Formula  Space group  System  Method  Remark  Result
cubic ZrN  Fm-3m, No. 225  V on Zr's site at the coherent twin boundary through the cations on (111)  r2SCAN  -  magnetic moment of V at the site nearest the fault plane 1.36 Bohr magnetons; magnetic moment of the vanadium atom at a site remote from the fault plane 2.01 Bohr magnetons
zinc- and silicon-codoped wurtzite GaN, with 8.33% and 8.33% of cation sites occupied, respectively  -  (0001) layer under equibiaxial strain of 0%, one Ga₄₀Zn₄Si₄N₄₈ special quasi-random cell, domain-wall-free polarity inversion through the h-BN-like layered structure  r2SCAN+rVV10  -  VTS per cation 21.63 Å3; c/a ratio at the transition state 1.580; calculated band gap (at the transition state) 2.13 eV
β-Si3N4(10-10) with 4.5 NH2 and 4.5 NH per nm²  -  etch step (*N)3SiF + HF(g) + NH3(g) → (*N)2SiF2 + *NH + NH3(g) (HF breaking the Si-N back bond, with NH3 as the proton's relay), 1.32 nm² cell  RPBE//r2SCAN+rVV10  r2SCAN+rVV10 missed its lab check on barriers  activation barrier relative to the adsorbed reactants 1.47 eV; relative TS energy (separated reactants = 0) 0.76 eV; ΔE‡_rev (adsorbed products → TS) 0.82 eV
S-exchanged, initially bare MgO(100) (0.7 O nm⁻² replaced)  -  cell area 1.41 nm²  r2SCAN+rVV10  -  ΔE_vac vs. the unmodified surface (referenced to the potential deep in the slab) 0.47 eV